We ran r2SCAN ΔSCF on r2SCAN+rVV10 geometries on a surface Zn atom (bonded to 3 O, and to Cl of the adsorbate; 1.5 Å below the adsorbate-free surface's top heavy atom) beside intact adsorbed SiH2Cl2 on hydroxylated (0001) surface of wurtzite ZnO with 5.6 bridging OH groups per nm² (coverage 0.92 × 10¹⁴ cm⁻²) (remark: its lab check passed, but had no case like this; the slab has an unscreened polarization field; the slab's own field lowers the top's lines by roughly 0.2 eV against the substrate's; at best metastable, as a reacted form is lower; a bond of the surface opens) and found that its core-level Zn 2p3/2 binding-energy shift (relative to the substrate's own line) is 0.45 eV and its initial-state part of the Zn 2p3/2 shift (relative to the substrate's own line) is 0.43 eV.